{"compound": "A15 Mo3Pt", "space_group": "Pm-3n", "method": "mBEEF", "density of electronic states g(E) within roughly 0.4 eV on either side of the Fermi level [states/eV per atom]": 1.008}
{"compound": "trigonal Ti₆CN₅", "space_group": "No. 164", "system": "N-site B (BN) (site 3 of 3), 1 out of 20", "method": "GAM", "remark": "doubtful: it includes the strain energy of another functional's geometry", "ΔE_sub [eV]": 1.53}
{"compound": "Ba2AgZn7", "space_group": "P-4m2", "system": "Al substituting for Zn (site 3 of 5), 1 in 28", "method": "vdW-DF2", "remark": "doubtful: it includes the strain energy of another functional's geometry", "ΔE_sub [eV]": -0.03}
{"compound": "tantalum ruthenium germanide TaRu₃Ge₂", "system": "(101) thin film, thickness ≈ 11 Å, indices referred to the ordered cell, Ni substituted for the outermost Ru", "method": "DFT-r2SCAN", "E_vac − EF [eV]": 4.88}